DFT results

* Pt₈Ag intermetallic in P-31m, No. 162, (10-10) face, thickness t = 8.3 Å: rMS-RPBEl (remark: doubtful: it includes the strain energy of another functional's geometry) surface energy σ 2.1 J m-2
* ScAg₂Zn intermetallic in P4mm, No. 99, (110) face, thickness t = 4.7 Å: DFT-r2SCAN surface energy σ 1.0 J m-2
* Ti6Ta2Mo in P-3, (0001) surface, 11.2 Å film: PET-OMat-S (machine-learned potential) surface energy σ 2.0 J m-2
* NbWMo in I4mm, (100) surface, 11.1 Å film: DFT-r2SCAN surface energy σ 3.6 J m-2
* Ca2GaAl2 in C2/m, (010) surface, 8.9 Å film: PET-OMat-S (machine-learned potential) surface energy σ 0.8 J m-2
* Rh₃Ga intermetallic in Pm-3m, No. 221, (111) face, thickness t = 10.9 Å: DFT-r2SCAN surface energy σ 1.7 J m-2
* CeSi₂ (cerium silicide) in I4₁/amd, No. 141, (110) face, thickness t = 10.0 Å: DFT-PBEsol surface energy σ 1.2 J m-2
* Ti₂CoCu intermetallic in P4mm, No. 99, (110) face, thickness t = 4.3 Å: DFT-PBEsol surface energy σ 2.0 J m-2
* Rb₅Cl₄I(100) surface in I4/mmm, No. 139, thickness t = 9.6 Å: DFT-r2SCAN surface energy σ 0.2 J m-2
* SrSc₄Zn₅ intermetallic in P4/mmm, No. 123, (110) face, thickness t = 4.8 Å: DFT-r2SCAN surface energy σ 1.2 J m-2
* In4P3As in R3m, (11-20) surface, 6.3 Å film: HSE12 (remark: doubtful: it includes the strain energy of another functional's geometry) surface energy σ 0.7 J m-2
* MgTaRh₂ intermetallic in P4/mmm, No. 123, (110) face, thickness t = 10.7 Å: DFT-PBEsol surface energy σ 2.0 J m-2
* ScV₂ intermetallic in I4/mmm, No. 139, (110) face, thickness t = 9.0 Å: DFT-PBEsol surface energy σ 2.1 J m-2
* L12 Cu₃Pt(311) surface, thickness t = 5.5 Å: PET-MAD-S 1.6 (machine-learned potential) surface energy σ 2.0 J m-2
* Co2Pd3Ni4 in C2/m, (001) surface, 11.0 Å film: DFT-HSE06 (remark: doubtful: it includes the strain energy of another functional's geometry) surface energy σ 1.3 J m-2
* Sc₆SeS₅(010) surface in C2/m, No. 12, thickness t = 5.5 Å: DFT-PBEsol surface energy σ 1.2 J m-2
* Ag₃Cu intermetallic in P4/nmm, No. 129, (100) face, thickness t = 5.7 Å: r2SCAN+SOC (remark: doubtful: it includes the strain energy of another functional's geometry) surface energy σ 1.2 J m-2
* Au₅Cu intermetallic in Cmmm, No. 65, (010) face, thickness t = 12.2 Å: DFT-HSE06 (remark: doubtful: it includes the strain energy of another functional's geometry) surface energy σ 0.9 J m-2
* MgPb₂Sn₂Se₅ (magnesium lead tin selenide) in Imm2, No. 44, (100) face, thickness t = 8.3 Å: DFT-r2SCAN surface energy σ 0.3 J m-2
* GaSnBi intermetallic in I4mm, No. 107, (110) face, thickness t = 12.2 Å: HISS+SOC (remark: doubtful: it includes the strain energy of another functional's geometry) surface energy σ 0.3 J m-2
* BeZnSn₂As₄ (beryllium zinc tin arsenide) in I-4, No. 82, (100) face, thickness t = 11.4 Å: DFT (LDA) (remark: doubtful: it includes the strain energy of another functional's geometry) surface energy σ 1.0 J m-2
* TiFeP in Pnma, (001) surface, 6.7 Å film: PET-OMat-S (machine-learned potential) surface energy σ 2.4 J m-2
* MnPtCuAl intermetallic in F-43m, No. 216, (110) face, thickness t = 8.5 Å: DFT-HSE06 (remark: doubtful: it includes the strain energy of another functional's geometry) surface energy σ 1.3 J m-2
* AgSbS₂(010) surface in Pnma, No. 62, thickness t = 9.6 Å: DFT-r2SCAN surface energy σ 0.2 J m-2